First-principles data

At the r2SCAN level, SiGe in Cmc21 shows a highest zone-centre vibration of the computed cell of 415.3 cm⁻¹ and an energy of mixing from Ge and Si in the P63/mmc structure of 21.71 meV/atom.